At the optB88-vdW level, the neutral Ge vacancy (V(Ge)) (site 6 of 6) in Ge5Si2 (No. 44) (Ge-rich environment, 28 atoms per supercell) (remark: doubtful: it includes the strain energy of another functional's geometry) shows a defect formation enthalpy ΔHf of 1.91 eV.

At the DFT (PBEsol) level, the neutral Zr vacancy (V(Zr)) in hafnium zirconium boride (HfZr2B6) (No. 162) (27-atom supercell, elemental reference states) shows a defect formation enthalpy ΔHf of 6.10 eV.